Computed values

gas-phase dissociation Ge(SiMe3)Cl3 → GeCl3 + SiMe3 by B2GP-PLYP-D3(BJ)//ωB97X-D3(BJ) (remark: not checked against measurements) -> dissociation energy at 0 K 3.47 eV
gas-phase reaction [AlFCl2]2 → 2 AlFCl2 by ωB97M(2)//PBE0-D3(BJ) -> ΔH_diss(298 K) 185.7 kJ mol⁻¹
H at an O vacancy site in amorphous In Ga oxide with In and Ga in the atomic ratio 1:2, q = -1, H–Ga = 1.79 Å, H–In = 1.94 Å, nearest O at 2.59 Å from H by r²SCAN (remark: a learned potential made the glass; this method's wavenumbers just missed their lab check) -> highest H vibrational frequency in the harmonic approximation 1350 1/cm, QTAIM charge of H -0.49 e
amorphous TaN with one Ta atom replaced by Re, averaged over sites by r²SCAN (remark: not checked against measurements; a learned potential made the glass; other atoms move most in some hops; some hops differ from the host atom's; sites were chosen for an easy hop of the host's atom) -> vacancy-hop activation energy relative to Ta self-diffusion (migration barrier difference minus binding energy) -0.31 eV